Simulation summary

ordered W0.75Mo0.25Cr (P4/mmm, No. 123) was studied in r2SCAN, where its stiffness coefficient c11 equals 520 GPa, its stiffness coefficient c12 equals 159 GPa, its stiffness coefficient c13 equals 157 GPa, its stiffness coefficient c33 equals 516 GPa, its stiffness coefficient c44 equals 115 GPa and its stiffness coefficient c66 equals 116 GPa.

Within r2SCAN, SbO2F (Pnna, No. 52) is found to have a stiffness coefficient c11 of 219 GPa, a stiffness coefficient c12 of 20.0 GPa, a stiffness coefficient c13 of 70.2 GPa, a stiffness coefficient c22 of 60.0 GPa, a stiffness coefficient c23 of 31.2 GPa and a stiffness coefficient c33 of 131 GPa.

the manganese palladium antimonide MnPd6Sb2 (C2/m, No. 12) was studied in r2SCAN, where its stiffness coefficient c46 equals 3.7 GPa.

Within r2SCAN, the strontium silver copper fluoride Sr2AgCuF8 (P-1, No. 2) is found to have a stiffness coefficient c11 of 74.2 GPa, a stiffness coefficient c12 of 34.9 GPa, a stiffness coefficient c13 of 35.2 GPa, a stiffness coefficient c22 of 93.6 GPa, a stiffness coefficient c23 of 39.0 GPa and a stiffness coefficient c33 of 74.8 GPa.

Within r2SCAN+U, Cu2CoB2O6 (P21/c) is found to have a stiffness coefficient c46 of 30.1 GPa.

Within r2SCAN, Nb2PdIn (Pmma) is found to have a stiffness coefficient c44 of 64.2 GPa, a stiffness coefficient c55 of 45.0 GPa and a stiffness coefficient c66 of 39.9 GPa.

ZrNbCo (Fmmm) was studied in r2SCAN, where its stiffness coefficient c44 equals 24.0 GPa, its stiffness coefficient c55 equals 45.2 GPa and its stiffness coefficient c66 equals 40.6 GPa.

the gallium niobium oxide Ga4NbO8 (C2/m, No. 12) was studied in r2SCAN, where its stiffness coefficient c46 equals -10.5 GPa.

Y6Bi3As2Te (C2/m, No. 12) was studied in r2SCAN+rVV10, where its stiffness coefficient c46 equals -9.6 GPa.

intermetallic Mg3Ga2Sn (P4/mmm, No. 123) was studied in r2SCAN, where its stiffness coefficient c11 equals 79.3 GPa, its stiffness coefficient c12 equals 29.7 GPa, its stiffness coefficient c13 equals 43.8 GPa, its stiffness coefficient c33 equals 79.5 GPa, its stiffness coefficient c44 equals 13.6 GPa and its stiffness coefficient c66 equals 19.1 GPa.

the rhodium germanide Rh2Ge3 (C2/m, No. 12) was studied in r2SCAN, where its stiffness coefficient c44 equals 68.8 GPa, its stiffness coefficient c55 equals 77.6 GPa, its stiffness coefficient c66 equals 102 GPa, its stiffness coefficient c15 equals 33.7 GPa, its stiffness coefficient c25 equals 3.5 GPa and its stiffness coefficient c35 equals 10.4 GPa.

Within r2SCAN, Ba3Co(CN)3 (P6_3/m, No. 176) is found to have a stiffness coefficient c11 of 102 GPa, a stiffness coefficient c12 of 47.2 GPa, a stiffness coefficient c13 of 20.6 GPa, a stiffness coefficient c33 of 120 GPa and a stiffness coefficient c44 of 15.9 GPa.

C8H12FeKN8 (C2/c, No. 15) was studied in r2SCAN+rVV10, where its stiffness coefficient c44 equals 9.3 GPa, its stiffness coefficient c55 equals 8.1 GPa, its stiffness coefficient c66 equals 9.0 GPa, its stiffness coefficient c15 equals 1.1 GPa, its stiffness coefficient c25 equals 4.0 GPa and its stiffness coefficient c35 equals 1.5 GPa.

Within r2SCAN, intermetallic Ba5AuZn4 (P4/mmm, No. 123) is found to have a stiffness coefficient c11 of 43.9 GPa, a stiffness coefficient c12 of 16.0 GPa, a stiffness coefficient c13 of 15.0 GPa, a stiffness coefficient c33 of 43.1 GPa, a stiffness coefficient c44 of 15.5 GPa and a stiffness coefficient c66 of 17.0 GPa.

Within r2SCAN, intermetallic YMgSn2 (I-42m, No. 121) is found to have a stiffness coefficient c11 of 115 GPa, a stiffness coefficient c12 of 37.6 GPa, a stiffness coefficient c13 of 39.1 GPa, a stiffness coefficient c33 of 106 GPa, a stiffness coefficient c44 of 51.9 GPa and a stiffness coefficient c66 of 35.4 GPa.

Within r2SCAN, the niobium palladium arsenide NbPd5As (P4/mmm, No. 123) is found to have a stiffness coefficient c11 of 215 GPa, a stiffness coefficient c12 of 161 GPa, a stiffness coefficient c13 of 150 GPa, a stiffness coefficient c33 of 201 GPa, a stiffness coefficient c44 of 56.9 GPa and a stiffness coefficient c66 of 71.9 GPa.

intermetallic Ru3PtGa4 (Pmmm, No. 47) was studied in r2SCAN, where its stiffness coefficient c44 equals 113 GPa, its stiffness coefficient c55 equals 93.5 GPa and its stiffness coefficient c66 equals 107 GPa.

Within r2SCAN, Ag5SbO5 (C2/m) (remark: elastically unstable) is found to have a stiffness coefficient c46 of -6.7 GPa.

Within r2SCAN, Sm2TiO5 (Pnma) is found to have a stiffness coefficient c11 of 194 GPa, a stiffness coefficient c12 of 92.4 GPa, a stiffness coefficient c13 of 106 GPa, a stiffness coefficient c22 of 245 GPa, a stiffness coefficient c23 of 118 GPa and a stiffness coefficient c33 of 221 GPa.

CsEu2I5 (P21/c) was studied in r2SCAN+rVV10, where its stiffness coefficient c44 equals 11.0 GPa, its stiffness coefficient c55 equals 11.2 GPa, its stiffness coefficient c66 equals 14.4 GPa, its stiffness coefficient c15 equals 0.5 GPa, its stiffness coefficient c25 equals -0.3 GPa and its stiffness coefficient c35 equals 0.0 GPa.

Within r2SCAN, L12 Pt3Pb is found to have a stiffness coefficient c11 of 237 GPa, a stiffness coefficient c12 of 170 GPa and a stiffness coefficient c44 of 58.3 GPa.

Within r2SCAN, the vanadium molybdenum germanide V6MoGe (Cmmm, No. 65) is found to have a stiffness coefficient c11 of 298 GPa, a stiffness coefficient c12 of 160 GPa, a stiffness coefficient c13 of 157 GPa, a stiffness coefficient c22 of 290 GPa, a stiffness coefficient c23 of 156 GPa and a stiffness coefficient c33 of 287 GPa.

Within r2SCAN+rVV10, Rb2(C6HO4Cl2)2(C6H2O4Cl2)·6H2O (P-1, No. 2) is found to have a stiffness coefficient c11 of 48.3 GPa, a stiffness coefficient c12 of 16.6 GPa, a stiffness coefficient c13 of 10.8 GPa, a stiffness coefficient c22 of 61.6 GPa, a stiffness coefficient c23 of 9.2 GPa and a stiffness coefficient c33 of 30.8 GPa.

intermetallic Sc2RhGa2 (C2/m, No. 12) was studied in r2SCAN, where its stiffness coefficient c46 equals 9.5 GPa.

Within r2SCAN+rVV10, C10H11NO4 (P-1, No. 2) is found to have a stiffness coefficient c11 of 27.4 GPa, a stiffness coefficient c12 of 11.1 GPa, a stiffness coefficient c13 of 18.2 GPa, a stiffness coefficient c22 of 17.0 GPa, a stiffness coefficient c23 of 10.9 GPa and a stiffness coefficient c33 of 51.5 GPa.

intermetallic Na9Sn4 (P6_3/mmc, No. 194) was studied in r2SCAN, where its stiffness coefficient c11 equals 38.9 GPa, its stiffness coefficient c12 equals 21.3 GPa, its stiffness coefficient c13 equals 2.3 GPa, its stiffness coefficient c33 equals 48.0 GPa and its stiffness coefficient c44 equals 9.0 GPa.

Y2Fe5Ni3B2 (P6mm) was studied in r2SCAN, where its stiffness coefficient c11 equals 257 GPa, its stiffness coefficient c12 equals 80.0 GPa, its stiffness coefficient c13 equals 95.7 GPa, its stiffness coefficient c33 equals 318 GPa and its stiffness coefficient c44 equals 79.3 GPa.

Within r2SCAN, the zirconium copper arsenide Zr2CuAs (P2_1/m, No. 11) is found to have a stiffness coefficient c44 of 118 GPa, a stiffness coefficient c55 of 74.6 GPa, a stiffness coefficient c66 of 85.9 GPa, a stiffness coefficient c15 of 7.5 GPa, a stiffness coefficient c25 of -8.5 GPa and a stiffness coefficient c35 of 14.4 GPa.

Within r2SCAN, the barium dysprosium copper oxide Ba2DyCu4O8 (Cmmm, No. 65) is found to have a stiffness coefficient c11 of 289 GPa, a stiffness coefficient c12 of 78.2 GPa, a stiffness coefficient c13 of 112 GPa, a stiffness coefficient c22 of 154 GPa, a stiffness coefficient c23 of 56.5 GPa and a stiffness coefficient c33 of 199 GPa.

Within r2SCAN, Ba2Sr3In5Sn (P-6m2) is found to have a stiffness coefficient c11 of 52.4 GPa, a stiffness coefficient c12 of 24.0 GPa, a stiffness coefficient c13 of 17.5 GPa, a stiffness coefficient c33 of 68.0 GPa and a stiffness coefficient c44 of 17.3 GPa.

Sb3O4Cl (P2/c) was studied in r2SCAN, where its stiffness coefficient c11 equals 63.4 GPa, its stiffness coefficient c12 equals 36.7 GPa, its stiffness coefficient c13 equals 14.8 GPa, its stiffness coefficient c22 equals 54.2 GPa, its stiffness coefficient c23 equals 15.0 GPa and its stiffness coefficient c33 equals 102 GPa.

Within r2SCAN+rVV10, C14H34N4O4 (P-1, No. 2) is found to have a stiffness coefficient c44 of 12.8 GPa, a stiffness coefficient c55 of 5.7 GPa, a stiffness coefficient c66 of 8.4 GPa, a stiffness coefficient c14 of 8.0 GPa, a stiffness coefficient c15 of 3.4 GPa and a stiffness coefficient c16 of 5.9 GPa.